Computed values

1. BaCuAlSi2 [I-4m2], +1.6% uniaxial strain along [001]: DFT-LDA density of states within about 0.2 eV of the Fermi level 0.270 states/eV per atom, energy relative to the unstrained cell 1.814 meV/atom, uniaxial stress, positive in tension 1.506 GPa
2. WVS4 [Amm2]: rVV10 density of states within about 0.2 eV of the Fermi level 0.281 states/eV per atom, spin polarisation near the Fermi level -60.34 %, largest spin moment on one atom 0.773 μB
3. NiCuSb2 [P-3m1], -1% biaxial strain in the (11-20) plane: HSE06 hybrid DFT density of states within about 0.2 eV of the Fermi level 0.272 states/eV per atom, mean Fermi velocity 9.540 10⁵ m/s, energy relative to the unstrained cell 1.921 meV/atom, mean in-plane stress, positive in tension -1.728 GPa
4. Au2In2CuSb [R3m]: AM05 density of states within about 0.2 eV of the Fermi level 0.369 states/eV per atom
5. Ba2ZrFeO6 [Fm-3m]: r2SCAN+rVV10 density of states within about 0.2 eV of the Fermi level 0.157 states/eV per atom, spin polarisation near the Fermi level 100 %, largest spin moment on one atom 3.527 μB
6. V3In [Pm-3n]: DFT (PBEsol) density of states within about 0.2 eV of the Fermi level 1.948 states/eV per atom, elastic constant C11 191.2 GPa, elastic constant C12 156.2 GPa, elastic constant C44 -14.72 GPa
7. SrAl2PtPb [I4mm]: DFT-LDA density of states within about 0.2 eV of the Fermi level 0.338 states/eV per atom
8. BaZnGa3 [I-4m2]: optB86b-vdW density of states within about 0.2 eV of the Fermi level 0.355 states/eV per atom
9. V2TaSi6 [C222]: r2SCAN+SOC density of states within about 0.2 eV of the Fermi level 0.448 states/eV per atom
10. Nb2B3 [Imm2]: HSE06 hybrid DFT density of states within about 0.2 eV of the Fermi level 0.408 states/eV per atom
11. AuTa [Cmme]: DFT-LDA density of states within about 0.2 eV of the Fermi level 0.720 states/eV per atom, mean Fermi velocity 4.868 10⁵ m/s, Drude plasma energy (mean over directions) 6.495 eV, resistivity times mean free path, ρλ (mean over directions) 8.090 10⁻¹⁶ Ω m²
12. half-Heusler InLiGe: optB88-vdW density of states within about 0.2 eV of the Fermi level 0.063 states/eV per atom
13. Cu2Pd3Ge [Cmmm], uniaxial [010] strain of -1%: HSE06 hybrid DFT density of states within about 0.2 eV of the Fermi level 0.204 states/eV per atom, energy relative to the unstrained cell 0.516 meV/atom, uniaxial stress, positive in tension -1.134 GPa
14. MoSrF6 [C2/m], (100) in-plane biaxial strain of -0.75%: DFT-LDA density of states within about 0.2 eV of the Fermi level 0.948 states/eV per atom, spin polarisation near the Fermi level 100 %, largest spin moment on one atom 1.520 μB
15. V2Hf2N3 [I4/mmm]: DFT (PBEsol) density of states within about 0.2 eV of the Fermi level 0.528 states/eV per atom, shear modulus (Hill average) 152.1 GPa, Young's modulus (Hill average) 379.1 GPa, elastic constant C11 559.3 GPa, elastic constant C12 77.41 GPa, elastic constant C13 131.8 GPa
16. Ti3SiC [Pm-3m]: DFT (PBEsol) density of states within about 0.2 eV of the Fermi level 0.949 states/eV per atom, shear modulus (Hill average) 50.24 GPa, Young's modulus (Hill average) 137.5 GPa, elastic constant C11 263.1 GPa, elastic constant C12 130.3 GPa, elastic constant C44 41.63 GPa
17. La2CP3 [Imm2]: AM05 density of states within about 0.2 eV of the Fermi level 0.311 states/eV per atom
18. LaCo2B2 [Fddd], on the lattice of YCo2B2: r2SCAN+rVV10 (remark: doubtful: the average over energy may be far from the value at the Fermi level itself, and can even change the other way) density of states within about 0.2 eV of the Fermi level 0.404 states/eV per atom
19. Y2CuS3 [P-3m1]: TM density of states within about 0.2 eV of the Fermi level 0.249 states/eV per atom
20. GaAlSc6N2 [Fm-3m]: HSE06 hybrid DFT density of states within about 0.2 eV of the Fermi level 0.396 states/eV per atom
21. La2Rh4NiPdB2 [I4/mmm], -1.5% uniaxial strain along [001]: r2SCAN meta-GGA density of states within about 0.2 eV of the Fermi level 0.147 states/eV per atom, energy relative to the unstrained cell 2.349 meV/atom, uniaxial stress, positive in tension -3.352 GPa
22. Ga2PdV [P4/mmm]: r2SCAN meta-GGA density of states within about 0.2 eV of the Fermi level 0.530 states/eV per atom, mean Fermi velocity 3.896 10⁵ m/s, Drude plasma energy (mean over directions) 4.363 eV, Drude plasma energy (in the basal plane) 3.893 eV, Drude plasma energy (along c) 5.175 eV, resistivity times mean free path, ρλ (mean over directions) 12.01 10⁻¹⁶ Ω m²
23. α-WP2: HSE06 hybrid DFT density of states within about 0.2 eV of the Fermi level 0.167 states/eV per atom
24. SnZnAgRu [F-43m]: HSE06 hybrid DFT density of states within about 0.2 eV of the Fermi level 0.463 states/eV per atom, mean Fermi velocity 7.088 10⁵ m/s
25. AlGaCu [P4/nmm]: mBEEF density of states within about 0.2 eV of the Fermi level 0.273 states/eV per atom, energy relative to the F-43m structure 18.79 meV/atom
26. ZrRhPdAu [Pmmm]: r2SCAN+SOC density of states within about 0.2 eV of the Fermi level 0.188 states/eV per atom, mean Fermi velocity 3.668 10⁵ m/s
27. PdNiPt8 [P4/m]: WC density of states within about 0.2 eV of the Fermi level 1.703 states/eV per atom, spin polarisation near the Fermi level -16.10 %, largest spin moment on one atom 0.709 μB
28. B2 NiMn [Pm-3m], +4.5% uniaxial strain along [001], other dimensions held: r2SCAN meta-GGA density of states within about 0.2 eV of the Fermi level 0.436 states/eV per atom, mean Fermi velocity 4.786 10⁵ m/s, spin polarisation near the Fermi level -25.75 %, largest spin moment on one atom 3.917 μB, energy relative to the unstrained cell 14.63 meV/atom, uniaxial stress, positive in tension 7.962 GPa
29. TaNi5 [Cmmm], -0.75% biaxial strain in the (001) plane: AM05 density of states within about 0.2 eV of the Fermi level 0.791 states/eV per atom
30. Ti2N [Cmcm]: DFT (PBEsol) density of states within about 0.2 eV of the Fermi level 0.502 states/eV per atom, shear modulus (Hill average) 109.3 GPa, Young's modulus (Hill average) 271.6 GPa, Drude plasma energy (mean over directions) 3.826 eV, resistivity times mean free path, ρλ (mean over directions) 13.42 10⁻¹⁶ Ω m², Poisson's ratio (Hill average) 0.243
31. TiNb2SiC4 [P3m1]: DFT-LDA density of states within about 0.2 eV of the Fermi level 0.492 states/eV per atom
32. Ca4GaP [P4/mmm]: PBEsol+SOC density of states within about 0.2 eV of the Fermi level 0.530 states/eV per atom